Calculated properties

Formula  System  Functional  Remark  Intrinsic-atomic-orbital (IAO) charge of O (ground state) [e]
a-SiO$_2$ on a-InGaZnO$_4$  O atom (bonded to 1 Zn at 1.98 Å and 2 In at 2.01 to 2.03 Å; 3.0 Å from the defect's centre; 1.0 Å into the amorphous InGaZnO4 from the interface) at an O vacancy (charge 0; 2.2 Å into the amorphous InGaZnO4 from the interface) in a stack  HSE06  one small model of the interface  -0.99
a-Al$_2$O$_3$ on a-SiO$_2$  O atom (bonded to 3 Al at 1.81 to 1.88 Å; 1.8 Å from the defect's centre; 3.6 Å into the amorphous Al2O3 from the interface) at an O vacancy (charge +2; 5.2 Å into the amorphous Al2O3 from the interface) in a stack  HSE06  one small model of the interface; includes a wider rearrangement of the stack  -0.88
SiO$_2$/4H-SiC structure (polar faces) after nitridation  O atom (bonded to 1 C at 1.43 Å and 1 Si at 1.62 Å with an angle of 137°; 2.6 Å from the defect's centre; 0.6 Å into the amorphous SiO2 from the interface at the C face (000-1) of 4H-SiC) at interstitial H (charge +1; 0.1 Å into the amorphous SiO2 from the interface at the C face (000-1) of 4H-SiC) in a stack  HSE06  one small model of the interface  -0.67
SiO2 on Si(110)  O atom (bonded to 1 P at 1.59 Å and 1 Si at 1.60 Å with an angle of 166°; bonded to the added P; 4.0 Å into the amorphous SiO2 from the interface) at a Si dangling bond (backed by three O) with P in place of the Si (charge 0; 4.3 Å into the amorphous SiO2 from the interface) in a stack  HSE06  one small model of the interface  -0.88
SiO$_2$ on strain-relaxed Si$_{0.25}$Ge$_{0.75}$(001)  O atom (bonded to 2 Si at 1.61 to 1.63 Å with an angle of 136°; 3.4 Å from the defect's centre; 1.6 Å into the amorphous SiO2 from the interface) at a Ge dangling bond (backed by two Ge and one Si) (charge 0; spin moment 1 μB; 0.5 Å into the Si0.25Ge0.75 from the interface) in a stack  HSE06  one small model of the interface; the alloy is an ordered stand-in  -0.91
a-Al$_2$O$_3$ on a-InGaZnO$_4$  O atom (bonded to 1 N at 1.48 Å and 2 Al at 1.83 to 1.96 Å; bonded to the added N; 1.3 Å into the amorphous Al2O3 from the interface) at an O vacancy with added N (charge +4; spin moment 1 μB; 0.4 Å into the amorphous Al2O3 from the interface) in a stack  HSE06  one small model of the interface; includes a wider rearrangement of the stack; an unsure alignment; atoms move off their sites; the passivant doesn't stay bonded at the defect  -0.54
a-HfO$_2$ on a-Al$_2$O$_3$  O atom (bonded to 3 Al at 1.73 to 1.94 Å; 3.7 Å from the defect's centre; 3.7 Å into the amorphous Al2O3 from the interface) at interstitial H (charge -1; 4.7 Å into the amorphous Al2O3 from the interface) in a stack  HSE06  one small model of the interface  -0.90
a-ZrO$_2$ on a-Al$_2$O$_3$  O atom (bonded to 2 Al at 1.80 to 1.83 Å and 1 Zr at 2.17 Å; 4.7 Å from the defect's centre; 0.1 Å into the amorphous ZrO2 from the interface) at an O vacancy (charge +2; 0.9 Å into the amorphous Al2O3 from the interface) in a stack  HSE06  one small model of the interface; includes a wider rearrangement of the stack; atoms move off their sites  -0.89
SiO$_2$/Si$_{0.75}$Ge$_{0.25}$(001) system with the in-plane lattice parameter fixed to that of Si  O atom (bonded to 1 H at 1.05 Å and 2 Si at 1.72 to 1.73 Å; bonded to the added H; 4.2 Å into the amorphous SiO2 from the interface) at interstitial H (charge +1; 4.8 Å into the amorphous SiO2 from the interface) in a stack  HSE06  one small model of the interface; the alloy is an ordered stand-in  -0.79